First-principles data

r2SCAN+rVV10 gives the removal of one surface atom as NbO2(g) on Nb(110) + 4.3 O/nm² (adsorbed on the bare surface) (0.92 nm² surface cell) (remark: not checked against measurements; an upper bound) a removal energy of the most easily removed site found, with surface species providing any ligands of 9.62 eV.